{"compound": "orthorhombic Al₃B₂P₅", "space_group": "#44", "method": "MACE-MPA-0 (machine-learned potential)", "cell volume per atom [Å3/atom]": 16.9}
{"compound": "orthorhombic AlRuMg₂", "space_group": "#63", "method": "PBEsol", "density of states within about 0.4 eV of the Fermi energy [states/eV per atom]": 0.524}
{"compound": "tetragonal Zn₂AgPt₃", "space_group": "#123", "system": "neutral V_{Ag}, 24-atom cell, μi = μi(pure element)", "method": "PBEsol", "formation energy E_f [eV]": 1.51}
{"compound": "orthorhombic Ge₅Si₂C", "space_group": "#35", "system": "neutral V_{Ge} (site 3 of 3), 32-atom cell, μi = μi(pure element)", "method": "r2SCAN", "formation energy E_f [eV]": 1.92}
{"compound": "tetragonal Al₄Pd₃Mn", "space_group": "#123", "system": "Re_{Mn}, on 1 of 4 sublattice sites", "method": "PBEsol+DMFT", "largest lasting magnetic moment of any d shell in the paramagnetic regime [Bohr magnetons]": 2.319, "max. instantaneous d moment [Bohr magnetons]": 2.766}
{"compound": "monoclinic ordered MgSe₀.₅Te₀.₅", "space_group": "#8", "system": "As_{Se} (site 2 of 2), on 1 of 12 sublattice sites", "method": "LDA", "calculated largest energy gap near the Fermi level [eV]": 1.728, "calculated HOMO-LUMO gap [eV]": 0.104}
{"compound": "orthorhombic Sc₆YN₇", "space_group": "#71", "system": "O_{N} (site 4 of 4), on 1 of 14 sublattice sites", "method": "LDA", "remark": "doubtful: it includes the strain energy of another functional's geometry", "substitution energy [eV]": -3.17}
{"compound": "tetragonal Cr₂La₃N₆", "space_group": "#139", "system": "(101) face, thickness t = 11.2 Å", "method": "HISS", "remark": "doubtful", "net magnetic moment μ [μ_B/atom]": 0.27}
{"compound": "tetragonal cesium pertechnetate", "system": "(001) face, thickness t = 13.9 Å", "method": "HSE06", "ionization energy [eV]": 8.49}
{"compound": "monoclinic IrRb₄O₄", "space_group": "#12", "method": "HSE06", "length of lattice vector a [Å]": 9.783, "unit-cell edge length b [Å]": 6.540, "lattice parameter c [Å]": 6.479, "density ρ [g/cm3]": 5.035, "mean nearest-neighbor separation [Å]": 2.318, "interaxial angle β in the conventional cell [deg]": 107.9}
{"compound": "hexagonal In₃Hf₅", "space_group": "#193", "system": "neutral V_{In}, in the indium-rich limit, using a cell of 32 atoms", "method": "r2SCAN", "formation energy E_f [eV]": 3.14}
{"compound": "CaRuSn", "space_group": "P4/nmm", "system": "(100) surface, 13.5 Å film", "method": "HSE06", "calculated band-gap energy [eV]": 0.00}